| compound | symmetry | case | theory | remark | result |
|---|---|---|---|---|---|
| orthorhombic Sn2CoCu4Ag | Pmm2 | - | SevenNet-l3i5 (machine-learned potential) | - | volume 14.9 Å³/atom |
| trigonal NiCo2Si2 | P3m1 | on the lattice of Pd2NiSi2 | OFR2 | - | net magnetic moment 0.25 μB/atom |
| WV3S4Te4 | P-6m2 | - | PBEsol+SOC | - | net magnetic moment 0.21 μB/atom |
| orthorhombic TaSr3N3 | Cmcm | - | hybrid DFT (HSE06) | - | calculated smallest direct gap 1.744 eV |
| hexagonal Ni3LuSi2 | P6/mmm | - | MACE-MPA-0 (machine-learned potential) | - | formation energy -0.74 eV/atom |
| rhombohedral AlCo7Nb3Ti | R3m | - | DFT (r2SCAN) | doubtful: it includes the strain energy of another functional's geometry | formation energy -0.15 eV/atom |
| RuAu7 | Fm-3m | - | rSCAN | doubtful: it includes the strain energy of another functional's geometry | formation energy 0.24 eV/atom |
| trigonal Zn5PbTe6 | P3m1 | - | SevenNet-0 (machine-learned potential) | - | bulk modulus 38 GPa |
| monoclinic In2TlRbICl3 | Pm | - | DFT (PBEsol) | - | formation energy -1.03 eV/atom |
| rhombohedral NiCo6Fe2Y3 | R-3m | - | MS-PBEl | - | net magnetic moment 1.06 μB/atom |
| CsNa2Bi | Fm-3m | on the lattice of CsNa2Sb | HSEsol | - | calculated smallest direct gap 0.792 eV; hole mass (harmonic mean over directions) 0.157 m_e |
| orthorhombic GaIn4B2P7 | Imm2 | +2% biaxial strain in the (010) plane | BLYP+D3(BJ) | - | calculated smallest direct gap 0.420 eV |